Compound & Space group & Case & Theory & Remark & Result \\
\hline
amorphous HfO2 on amorphous InGaZn4O7 & - & O atom (bonded to 1 Al at 1.82 Å, 1 Ga at 1.89 Å and 1 In at 2.08 Å; bonded to the added Al; 3.3 Å into the amorphous InGaZn4O7 from the interface) at Al on Zn's site with added H (charge +2; 3.6 Å into the amorphous InGaZn4O7 from the interface) in a stack & HSE06 ΔSCF & atoms' shifts narrowly missed their lab check; one small model of the interface & defect-induced shift in the O 1s binding energy of the same atom 1.31 eV \\
Si$_{2}$Cl$_{6}$* → SiCl$_{2}$SiCl$_{3}$* + Cl* on Ni/Si-terminated NiSi(111) with 0.6 iPr-dad per nm² & - & 1.54 nm² cell, iPr-dad: 1,4-diisopropyl-1,4-diazabutadiene & harmonic transition-state theory on RPBE//rev-vdW-DF2 & may be too fast, as any rise to the separated fragments isn't counted & common logarithm of the reaction probability per surface collision from the gas phase at 300 °C, layer blocking not included -17.6 \\
adsorbed Ga monomer on ML 1T-PtS$_{2}$ & - & - & r²SCAN+rVV10 & may depend on the cell and k-mesh & nearest-neighbour distance to S at the preferred adsorption site 2.72 angstrom; adatom z coordinate at its ground-state site, with the clean surface's topmost atom at z = 0 1.85 angstrom; Bader charge at the lowest-energy site 0.64 e; adatom local spin magnetic moment, magnitude, by Hirshfeld analysis at the energetically most favourable site 0.00 μB \\
the reaction SiH3Cl* → SiH3* + Cl* on Si-terminated NiSi2(111) precovered with 15.6 Ni per nm² & - & 1.15 nm² cell & harmonic transition-state theory on optB88-vdW//rev-vdW-DF2 & the same calculation in rev-vdW-DF2 missed its lab check on clean surfaces' barriers & log10(k$_{1}$/s⁻¹), forward step, T = 200 °C 9.0; log10(k$_{1}$/s⁻¹), forward step, T = 300 °C 9.6; log10(k$_{1}$/s⁻¹), forward step, T = 400 °C 10.1; log10 of the reverse rate coefficient in s⁻¹ per surface site at 300 °C, for unit coverages of the reacting species 9.0; log10 of the reaction probability per gas-surface collision at 300 °C 0.0 \\
regular Si atom (as a self-trapping site) near the interface of SiO2 on the polar faces of 4H-SiC (model 3) & - & 2.6 Å into the amorphous SiO2 from interface 1, the Si face, (0001), of 4H-SiC against SiO2, at a site bonded to 4 O, Fermi level at the VBM of 4H-SiC & HSE06 & one site in one model; not checked against measurements & ΔE$_{f}$ for charge 0 relative to the neutral site as built 0.00 eV; ΔE$_{f}$ for charge -1 relative to the neutral site as built 4.85 eV \\
β-Ga$_{2}$O$_{3}$(010), hydroxylated, terminal OH 5.8 nm⁻², bridging OH 5.8 nm⁻² & - & reaction O-H* + O-GaCl2* → (O)2GaCl* + HCl (later ligand exchange; following O-H* + GaCl3 → O-GaCl2* + HCl; the grafted Ga is bonded to one O and two OH of the surface), periodic surface cell, 1.37 nm² & transition-state theory on r²SCAN+rVV10 & this method missed its lab check on barriers; a lower path may exist; the products lie above the transition state; the saddle may be that of another motion & decadic logarithm of the kinetic constant for passing over the barrier, k in s⁻¹, at 100 °C -5.3; decadic logarithm of the kinetic constant for passing over the barrier, k in s⁻¹, at 200 °C -1.3; decadic logarithm of the kinetic constant for passing over the barrier, k in s⁻¹, at 300 °C 1.3; decadic logarithm of the kinetic constant for passing over the barrier, k in s⁻¹, at 400 °C 3.1 \\
near-interface O vacancy in a-SiO$_{2}$/β-Ga$_{2}$O$_{3}$($\bar{2}$01) & - & z = 4.2 Å into a-SiO$_{2}$ (z = 0 at interface 2), bonding neighbors: 2 Si & HSE06 & one site in one model & net magnetic moment (spin only) in charge state 0 0.00 μB; closest Si–Si distance across the vacancy at charge 0 2.55 angstrom \\
Si$_{3}$H$_{8}$* → SiH$_{3}$SiHSiH$_{3}$* + H* on the Si-terminated TaSi$_{2}$(10$\bar{1}$2) surface with 3.9 N(CH$_{3}$)$_{2}$/nm² preadsorbed & - & cell cross-section 1.53 nm^2 & optB88-vdW//rev-vdW-DF2 & not checked against measurements; an adsorbed state may be short-lived; it may split as it lands; the surface itself rearranges; the layer rearranges into a higher form than its reference, and a lower one may exist & ΔE$_{rxn}$ (species adsorbed separately) -0.25 eV \\
V on Ta's site in amorphous TaB2 & - & mean over sites & RPBE on r²SCAN geometries & not checked against measurements; a learned potential made the glass & E$_{f}$ of the substitutional defect relative to bulk V and bulk Ta 0.00 eV \\
Ti$_{2}$AlN & P6$_{3}$/mmc, #194 & vacancy-assisted iron migration, substitutional on the Al site, paired with V_Al & RPBE on r²SCAN geometries & not checked against measurements; activation energies built on it missed their lab check & E$_{m}$ in the (001) plane 0.75 eV; E$_{saddle}$,max (solute hops) − E$_{min}$ (solute–vacancy pair) 0.64 eV \\
HfZrO4 & Pc & C on O's site next to Y on Hf's site, an ordered alloy, in its lowest form at each charge & HSE06 & not checked against measurements & P$_{min}$ (q = +1, E$_{F}$ at VBM), lowest principal value of the elastic dipole tensor P$_{ij}$ (P > 0 for expansion) 8.0 eV; elastic dipole tensor, middle principal component, q = +1, E$_{F}$ at VBM, positive if the defect expands the lattice 16.0 eV; largest principal elastic dipole component, q = +1, Fermi level referenced to and set at the VBM (positive sign for lattice dilation) 22.7 eV \\
molybdenum disilicide (MoSi$_{2}$) & I4/mmm, #139 & brittle cleavage on a (001) plane containing an interstitial oxygen layer, C11b structure with 2.44 O atoms per nm² (equivalently 1 per 4 2D primitive cells), neutral cell, separation between planes 1.33 Å apart, both cleavage faces terminated by Si & r2SCAN & - & tensile stress across the cleavage plane when rigidly opened by 2.2 Å 3.89 GPa \\
the reactant complex of the gas-phase ligand exchange PtH2(MeCp)(CH3) + BH3 → PtH3(MeCp) + BH2CH3 & - & singlet & ωB97X-D3(BJ) & - & r(B–C) for the bond made in the reaction 3.16 angstrom; B-C Mayer bond order (bond formed by the reaction) 0.00 \\
gas-phase dissociative ionization e⁻ + InH2(SMe) → InH2 + SMe⁺ (rearranged) + 2 e⁻ & - & - & PBE0-D3(BJ)//ωB97X-D3(BJ) & not checked against measurements & 0 K thermochemical limit for the reaction 11.05 eV \\
Ag(111) (clean surface) & - & ordered monolayer of the phosphonic acid C10H6F17O3P (R-PO(OH)2 → RPO3* + H2, R = 1H,1H,2H,2H-perfluorodecyl), molecules packed at 3.47 per nm², 1 to a cell & rev-vdW-DF2 & this kind of calculation missed its lab check; such tilts were far too large & tail tilt angle θ from the surface normal 25 deg \\
rhenium (Re) & P6$_{3}$/mmc, #194 & suspended 0.74 nm diameter [0001]-oriented nanowire, 13 atoms per unit cell, T = 300 K, transport along the wire axis & PBEsol on rescaled r²SCAN geometries & not checked against measurements & ballistic Landauer conductance 4.74 G₀; G$_{ballistic}$/A 0.864 ×10¹⁵ S/m²; Sharvin conductance per unit area relative to the bulk value 0.563; conductivity ratio σ/σ$_{bulk}$ assuming equal, constant relaxation times 0.307; majority-spin ballistic conductance fraction G$_{maj}$/(G$_{maj}$ + G$_{min}$) 80 % \\
hydroxylated anatase TiO2(001), with 4.7 terminal OH per nm² & - & Cl atom (bonded to Si) of intact adsorbed SiHCl3, coverage 0.78 per nm² & HSE06 ΔSCF on r²SCAN+rVV10 geometries & not checked against measurements; the real surface's full reconstruction is left out & Cl 2p3/2 core-electron binding energy shift (ΔCEBE) relative to Cl bound to Si in an isolated SiHCl$_{3}$ molecule -1.40 eV \\
monoclinic hafnia & P2$_{1}$/c, #14 & $\mathrm{W_{Hf}}$–$\mathrm{V_{O}}$ pair, oxygen site having 4 hafnium neighbours, mean distance 2.20 Å, excess of spin-up over spin-down worth 2 μB at charge +2 and 1 μB at charge +1, charge +2 relaxed to a metastable form & DD-r²SCAN + one-dimensional multiphonon theory with HSE06 coupling & other routes probably dominate; such values missed their lab check badly, and real capture can be far faster & direct multiphonon-emission cross section for conduction-band electron capture at 300 K, q = +2 6.6e-23 cm² \\
the reaction SiH3N(CH3)2* → SiH2N(CH3)2* + H* on Si-terminated PtSi(011) (axes b < a < c) precovered with 3.8 N(CH3)2 per nm² & - & 1.58 nm² cell & harmonic transition-state theory on RPBE//rev-vdW-DF2 & any barrier to entering the layer is left out; may be too fast, as any rise to the separated fragments isn't counted & common logarithm of the reaction probability per surface collision from the gas phase at 300 °C, layer blocking not included -24.8 \\
BaO in the rock-salt structure with Mg occupying 1 of the 16 Ba sites in the cell & - & R3m symmetry, under stress-free conditions & r²SCAN+rVV10 & not checked against measurements & O contribution to the valence band maximum 0.85; Ba contribution to the valence band maximum 0.14; fractional contribution of barium to the conduction band edge 0.87; fractional contribution of oxygen to the conduction band edge 0.12 \\
adsorbed Al(CH$_{3}$)$_{2}$ on the Al-terminated (100) surface of RuAl at a preadsorbed Al coverage of 14.9 atoms nm⁻² & - & cell cross-section 1.07 nm^2 & r²SCAN+rVV10//rev-vdW-DF2 & the same calculation in rev-vdW-DF2 missed its lab check on clean surfaces; the layer is metastable & E$_{form}$ (ref. Al(s), CH$_{4}$(g), H$_{2}$(g)) 0.67 eV; weakening of adsorption relative to the clean surface (positive if weaker) -0.21 eV \\
dimerized Si(100) slab (2×1 reconstruction, one terminal H per dimer atom) & - & band of the Ir-Si stretch of Si bonded to Ir and three Si (mixed with the motion of the slab's own bonds; one mode per cell) at the reacting site after the step Si-H* + Ir(acac)3 → Si-Ir(acac)2* + Hacac, supercell cross-section 1.2 nm² & r²SCAN+rVV10 & the product may have lower forms; less sure, as it couples to atoms that were held & contribution of the assigned motion to the band 60 % \\
gallium(III) nitride (GaN) & P6$_{3}$mc, #186 & N recoil, WZ, 4 bonds to Ga, 192-atom cell, 0 K, knock-on ≈3° off [10$\bar{1}$0], 59° from head-on with a bonded atom, impact parameter b = 0.5 Å to Ga 3.7 Å ahead, E$_{PKA}$ = 20.6 eV, single run & r²SCAN molecular dynamics & - & PKA displacement magnitude Δr(t = 292.6 fs) 4.62 angstrom; PKA displacement magnitude Δr(t = 439.21 fs) 4.55 angstrom \\
zircon (ZrSiO$_{4}$) & - & interstitial chlorine ($\mathrm{Cl_{i}}$) diffusion, path: the lowest for long-range travel along one line, charge +1 & r2SCAN & not checked against measurements & migration energy barrier 0.27 eV \\
amorphous indium-gallium oxide (1:2 In:Ga) & - & O atom (bonded to 3 Ga at 1.87 Å), non-defective cell, melt-quench realization 7 & r²SCAN with semicore states & such values missed their lab check; a learned potential made the glass & ¹⁷O quadrupole coupling C_Q (eQV_zz/h) 6.36 MHz \\
monoclinic zirconium dioxide & - & $\mathrm{Sc_{Zr}}$–$\mathrm{H_{i}}$ pair, charge -1, spin 1/2, about C1 symmetry, nucleus: Zr with 7 O at 2.13 to 2.26 Å, with the most spin & HSE06 & not checked against measurements; this charge is never the stable one & quadrupole interaction constant eQV_zz/h for zirconium-91 -28.4 MHz; electric field gradient asymmetry parameter 0.73 \\
the reaction Pt(CH3)2(cod)* + O* → Pt(CH2)(CH3)(cod)* + OH* on Pt(111) & - & cod: 1,5-cyclooctadiene & rev-vdW-DF2 & this method missed its lab check; a lower path, on which other bonds change too, may exist; a much lower path may exist & energy barrier measured from the isolated adsorbed reactants 1.57 eV \\
amorphous In-Ga-Zn oxide (In:Ga:Zn = 2:3:1) & - & defect-free, quenched sample 8 & LAK ΔSCF on r²SCAN geometries & such values missed their lab check; a learned potential made the glass & shift in mean XPS binding energy difference (O 1s − In 3d), referenced to crystalline In$_{2}$O$_{3}$ 0.24 eV; average O 1s − Ga 2p core-level binding energy difference minus that of crystalline β-Ga$_{2}$O$_{3}$ -0.15 eV; shift in mean XPS binding energy difference (O 1s − Zn 2p), referenced to crystalline ZnO -0.14 eV \\
slab of Ge(110) whose top-layer atoms are each capped with one H & - & etch step (*Ge)(*GeH)GeF2 + H2O(g) → (*GeH)GeF2(OH) + *GeH (H2O breaking the Ge-Ge back bond; once the site has reacted with 1 HF), supercell cross-section 1.36 nm² & RPBE//r²SCAN+rVV10 & r2SCAN+rVV10 missed its lab check on barriers; a higher saddle may lie on the way; the saddle covers only part of the step & activation barrier relative to the adsorbed reactants 0.82 eV; ΔE$_{TS}$ vs. isolated reactants 0.88 eV; back-reaction barrier 1.09 eV; E$_{a}$,overall (largest value of later-state energy minus earlier-state energy) 0.88 eV \\
gaseous RhO(hfac)(CO)2 & - & hfac: hexafluoroacetylacetonate & ωB97M-V//ωB97X-D3(BJ) & a species has a lower, rearranged form & spin multiplicity M of the ground electronic state 3 \\
α-cristobalite SiO$_{2}$(101) bearing 2.4 trimethylsiloxy groups and 2.4 OH per nm² & - & one impact of a neutral 50 eV Ar atom, incident along the normal, on a line that passes 1.79 Å from H 0.4 Å above the top and 1.19 Å from H 0.1 Å below the top, slab at 0 K & r²SCAN molecular dynamics & one trajectory, not a mean & highest recoil energy among the slab's hydrogen atoms 1.15 eV; highest recoil energy among the slab's carbon atoms 1.00 eV \\
scission of the B–O bond in the borosilicate glass model cluster B(OH)$_{2}$-OSi(OH)$_{3}$ by aqueous OH⁻ & - & 2 additional explicit water molecules, 1 M etchant, associative mechanism & LC-ωPBE-D3(BJ)/SMD//B3LYP-D4 & this method missed its lab check; in ωB97M-V/SMD it lies below a neighboring minimum, so is no barrier from that side & Gibbs energy ΔG at 25 °C of transition state 2 (2 hydrogen transfers) referenced to infinitely separated reactants 0.8 kJ/mol \\